compound & case & theory & remark & result \\
\hline
initially bare α-MoO3(010), after replacing 0.8 O per nm² by 2 F each & 1.29 nm² cell & r²SCAN+rVV10 & from a provisional projection; the slab may be too thin & average ICOHP(F–Mo) (added F bound to 2 Mo, one or more of which sit over 0.6 Å above it) -2.62 eV; mean ICOBI per F–Mo bond for added F coordinated to 2 Mo and lying more than 0.6 Å below at least one of them 0.28 \\
Mo(100) surface carrying 10.1 adsorbed fluorine atoms per nm², with no termination before adsorption & 0.79 nm² cell & r²SCAN+rVV10 & from a provisional projection; r2SCAN+rVV10's magnetism here may be an artefact & bond-averaged F-Mo ICOHP for added F atoms with Mo coordination number 2 -2.75 eV; average F–Mo ICOBI of added F atoms coordinated to 2 Mo 0.31 \\
monolayer MoS2, after replacing 2.9 S per nm² by F & 1.40 nm² cell & r²SCAN+rVV10 & from a provisional projection & bond-averaged F-Mo ICOHP for added F atoms with Mo coordination number 2 -2.55 eV; average F–Mo ICOBI of added F atoms coordinated to 2 Mo 0.31 \\